Calculated properties

[DFT (LDA)] ordered Ge₀.₅Si₀.₅O₂ in Cmmm, (010) slab, 6.1 Å film: computed direct gap E_g,dir = 2.413 eV
[r²SCAN+rVV10] NbHfS₄ in P3̄m1, Nb-site Ta, 1 in 4: density of states within about 0.4 eV of the Fermi energy = 0.332 states/eV per atom
[PET-OMat-S (machine-learned potential)] NbTa₂Ge₃Si₃ in C2, (001) slab, 13.3 Å film: specific surface energy = 1.7 J/m²
[DFT-PBE] L10 AuCu in P4/mmm, (110) surface, 10.1 Å film: density of states within about 0.2 eV of the Fermi energy = 0.301 states/eV per atom